{"compound": "ZrSiO4", "space_group": "I41/amd", "system": "(110) surface, 4.7 Å film", "method": "PBE0@PBE", "computed minimum direct band gap [eV]": 6.671}
{"compound": "CsCl-type TiRu", "system": "neutral Ti on the Ru site, 32-atom supercell", "method": "DFT-PBEsol", "near-Fermi-level density of states (DOS, window half-width ≈ 0.4 eV) [states/eV per atom]": 0.479}
{"compound": "Si2CGe", "space_group": "P6_3mc", "system": "substitutional Ga on the Si site (3-fold site), 25% Ga-doped", "method": "DFT-PBEsol", "unit cell dimension c [angstrom]": 12.23}
{"compound": "KAu4In6", "space_group": "P-6m2", "method": "WC", "near-Fermi-level density of states (DOS, window half-width ≈ 0.4 eV) [states/eV per atom]": 0.337}
{"compound": "CrI3", "system": "atomically thin sheet", "method": "DFT (r2SCAN)", "largest atomic spin magnetic moment [Bohr magnetons]": 2.959}
{"compound": "W3S3TeSe2", "space_group": "Cm", "method": "PET-OMAD-S+D3(BJ) (machine-learned potential)", "formation energy [eV/atom]": -0.69}
{"compound": "marcasite-type RuSb2", "space_group": "Pnnm", "system": "neutral Ru vacancy, 24-atom cell, Sb-rich growth conditions", "method": "PET-OMat-S (machine-learned potential)", "defect formation energy [eV]": 1.17}
{"compound": "(0 0 1)-oriented CrB-type NiB surface", "system": "film thickness 10.4 Å", "method": "PET-OMat-S (machine-learned potential)", "E_surf [J m⁻²]": 2.42}